Computed values

Task: estimate the TPSS result for gamma-TiH (P42/mmc).
Answer: density of states within about 0.2 eV of the Fermi level 0.557 states/eV per atom and mean Fermi velocity 2.596 10⁵ m/s

Task: estimate the PBEsol result for Ti3MoSi3Ge (Pm) (-3% uniaxial strain along [100]) (remark: doubtful: it relaxed to a cell whose proportions differ from the given one's by over 8%).
Answer: density of states within about 0.2 eV of the Fermi level 0.592 states/eV per atom, energy relative to the unstrained cell 6.961 meV/atom and uniaxial stress, positive in tension -4.678 GPa

Task: estimate the r2SCAN result for AlLi (P-6m2) (on the lattice of AlZn).
Answer: density of states within about 0.2 eV of the Fermi level 0.247 states/eV per atom and mean Fermi velocity 9.816 10⁵ m/s

Task: estimate the r2SCAN result for orthorhombic Bi2O6PbRu (Pmm2) (at 8 GPa).
Answer: density of states within about 0.2 eV of the Fermi level 0.280 states/eV per atom

Task: estimate the PBEsol result for rhombohedral C2TaTi (R-3m) (+1.6% uniaxial strain along [1-100]).
Answer: density of states within about 0.2 eV of the Fermi level 0.297 states/eV per atom, energy relative to the unstrained cell 3.983 meV/atom and uniaxial stress, positive in tension 7.742 GPa

Q: What does PBE give for orthorhombic AlAsGaN (Pmm2)?
A: The density of states within about 0.2 eV of the Fermi level is 0.171 states/eV per atom, the mean Fermi velocity is 4.879 10⁵ m/s, the Drude plasma energy (mean over directions) is 2.832 eV and the resistivity times mean free path, ρλ (mean over directions) is 32.51 10⁻¹⁶ Ω m².

Q: What does LDA (VWN) give for WGeSi (I4mm)?
A: The density of states within about 0.2 eV of the Fermi level is 0.170 states/eV per atom.

Task: estimate the LDA result for rhombohedral GeIn2S2Te2 (R3m) (at 1.5 GPa).
Answer: density of states within about 0.2 eV of the Fermi level 0.417 states/eV per atom

Task: estimate the LDA result for trigonal Ge3S2Se4 (P3m1) (remark: doubtful).
Answer: density of states within about 0.2 eV of the Fermi level 0.196 states/eV per atom

Task: estimate the PBEsol result for hexagonal tantalum nitride (P63/mmc).
Answer: density of states within about 0.2 eV of the Fermi level 0.170 states/eV per atom and mean Fermi velocity 4.371 10⁵ m/s

Task: estimate the PBE result for monoclinic Au3Cd2 (C2/m) (+1% uniaxial strain along [010], other dimensions held).
Answer: density of states within about 0.2 eV of the Fermi level 0.261 states/eV per atom

Q: What does vdW-DF give for hexagonal AgGa6Ir (P-6m2) (at 4 GPa)?
A: The density of states within about 0.2 eV of the Fermi level is 0.385 states/eV per atom.

Task: estimate the LDA result for Cd2InN (Cmcm) (remark: doubtful: it relaxed to a cell whose proportions differ from the given one's by over 8%).
Answer: density of states within about 0.2 eV of the Fermi level 0.276 states/eV per atom

Q: What does r2SCAN give for tetragonal MoO5W (I4mm)?
A: The density of states within about 0.2 eV of the Fermi level is 0.381 states/eV per atom.

Q: What does RPBE give for trigonal MoN2Nb (P-3m1) (+1.6% biaxial strain in the (0001) plane)?
A: The density of states within about 0.2 eV of the Fermi level is 0.421 states/eV per atom and the mean Fermi velocity is 5.569 10⁵ m/s.

Task: estimate the r2SCAN result for orthorhombic AlCuNb2 (Pmmm).
Answer: density of states within about 0.2 eV of the Fermi level 0.561 states/eV per atom and mean Fermi velocity 4.243 10⁵ m/s

Q: What does r2SCAN+rVV10 give for cubic AuGaLi2 (F-43m)?
A: The density of states within about 0.2 eV of the Fermi level is 0.280 states/eV per atom and the mean Fermi velocity is 10.92 10⁵ m/s.

Task: estimate the PBE result for a 2D sheet of Ga2SeTe2.
Answer: density of states within about 0.2 eV of the Fermi level 0.382 states/eV per atom

Q: What does PBE+SOC give for monoclinic CoGe4Ni2Ti (Pm) (+1% biaxial strain in the (100) plane)?
A: The density of states within about 0.2 eV of the Fermi level is 0.549 states/eV per atom.

Q: What does PBEsol give for hexagonal Li2MoO4Zr (P-6m2) (+3% biaxial strain in the (0001) plane, other dimensions held)?
A: The density of states within about 0.2 eV of the Fermi level is 0.630 states/eV per atom and the energy relative to the unstrained cell is 17.00 meV/atom.

Q: What does LDA+SOC give for a 2D sheet of tantalum disulfide (+2% biaxial strain in its plane)?
A: The density of states within about 0.2 eV of the Fermi level is 0.737 states/eV per atom.

Q: What does PBE give for orthorhombic InLiNiZr2 (Cmmm) (+1% biaxial strain in the (001) plane, other dimensions held)?
A: The density of states within about 0.2 eV of the Fermi level is 0.870 states/eV per atom, the energy relative to the unstrained cell is 1.472 meV/atom and the mean in-plane stress, positive in tension is 1.417 GPa.

Task: estimate the LDA result for trigonal Al2Ge2Te5 (P-3m1) (at 2 GPa) (remark: doubtful).
Answer: density of states within about 0.2 eV of the Fermi level 0.153 states/eV per atom

Task: estimate the r2SCAN result for rhombohedral GeSi3Sn4 (R3m) (+0.5% biaxial strain in the (0001) plane).
Answer: density of states within about 0.2 eV of the Fermi level 0.138 states/eV per atom